DFT results

According to HSE06, monoclinic MgAgInGa (Cm) (remark: doubtful: it includes the strain energy of another functional's geometry) has a heat of formation of -0.08 eV/atom.
According to r2SCAN+D3(BJ)-ATM, rhombohedral LaY3O6 (R3) has a heat of formation of -3.82 eV/atom.
At the PET-MAD-S 1.6 (machine-learned potential) level, CaYLiS3 (C2/m) shows a heat of formation of -2.23 eV/atom.
At the PET-OMAD-S+D3(BJ) (machine-learned potential) level, triclinic ZnInGaS3Te (P1) shows a heat of formation of -0.63 eV/atom.
At the LDA level, AuSH (P-1) (remark: doubtful: it includes the strain energy of another functional's geometry) shows a heat of formation of -0.05 eV/atom.
At the LDA level, cubic KSrIrH6 (F-43m) shows a heat of formation of -0.78 eV/atom.
At the LDA level, orthorhombic Hf2VSi2Ge (Cmmm) (remark: doubtful: it includes the strain energy of another functional's geometry) shows a heat of formation of -0.40 eV/atom.
According to r²SCAN, orthorhombic MgSc2Pt2 (Immm) has a heat of formation of -1.08 eV/atom.